Simulation summary

Calculations on Au2SbAsS4 in P1 with OFR2 (remark: doubtful: the cell and its end members may not have kept one structure) yield an E_mix (ref. AuSbS2 and AuAsS2, both P-1) of 4.177 meV atom⁻¹.